DFT results

| Crystal | Symmetry | Case | Functional | Remark | Residual (zero-temperature) resistivity [micro-ohm cm] | Residual electrical resistivity normalized by defect concentration [μΩ cm per % of sites] |
|---|---|---|---|---|---|---|
| tantalum heminitride | P-3m1 | random distribution of Al on the Ta sublattice, 5% of Ta sites, equivalent to 3.0 per 100 total lattice sites, no thermal vibrations, isotropic average | LDA + Kubo-Greenwood on PBEsol geometries | not checked against measurements | 26.3 | 8.7 |